[ωB97M-V//ωB97X-D3(BJ)] gas-phase ion-pair formation e⁻ + TeCl(NHMe) → TeCl⁻ + NHMe⁺ (rearranged) + e⁻ (remark: not checked against measurements): thermochemical threshold energy at 0 K = 5.78 eV
[r2SCAN-D4//ωB97X-D3(BJ)] gas-phase negative ion formation via e⁻ + ZrOCl2 → ZrOCl + Cl⁻ (remark: not checked against measurements): thermochemical threshold energy at 0 K = 1.45 eV
[r2SCAN-D4//ωB97X-D3(BJ)] gas-phase dissociative ionization e⁻ + Hf(NMe2)2 → Hf(NMe2)⁺ + NMe2 + 2 e⁻ (remark: not checked against measurements): thermochemical threshold energy at 0 K = 9.57 eV
[B2GP-PLYP-D3(BJ)//ωB97X-D3(BJ)] process CHFClI(g) + e⁻ → CHClI(g) + F⁺(g) + 2e⁻ (remark: this method's mean absolute error is over its lab check's limit): thermochemical threshold energy at 0 K = 21.81 eV